DFT results

wurtzite GaN (space group P63mc), Sb on N's site, charge +1, spin 1/2, about C1 symmetry, nucleus: Ga with 4 N at 1.92 to 1.95 Å, 4.98 Å from the atom with the most spin | PBEsol on HSE06 geometries | ⁶⁹Ga quadrupolar coupling constant CQ -8.15 MHz | spin-up minus spin-down electron count in the atom's Voronoi cell 0.007 electrons
monoclinic Ga₂O₃, Cr replacing Ga, charge 0, spin 3/2, on the Ga site with 6 O at a mean 2.00 Å, about Cs symmetry, nucleus: Ga with 4 O at 1.83 to 1.87 Å, 3.34 Å from the atom with the most spin, mean of 2 alike | DD-PBE0 on HSE06 geometries | ⁶⁹Ga quadrupolar coupling constant CQ 15.4 MHz | spin-up minus spin-down electron count in the atom's Voronoi cell 0.002 electrons
InGaZnO₄ (space group P2/m, #10), O–Sn defect pair (Oᵢ–Sn_Ga), Ga and Zn ordered in rows, charge 0, spin 1/2, about C1 symmetry, nucleus: Ga with 5 O at 1.84 to 2.06 Å, 1.84 Å from the atom with the most spin | HSE06 (remark: this charge is never the stable one) | ⁶⁹Ga quadrupolar coupling constant CQ 12.7 MHz | η 0.07 | spin-up minus spin-down electron count in the atom's Voronoi cell -0.002 electrons | l = 0 projected spin population in the atom's PAW sphere -0.003 electrons | p contribution to the site's PAW-sphere spin magnetisation -0.001 electrons | d-projected spin magnetization within the atom's PAW sphere 0.005 electrons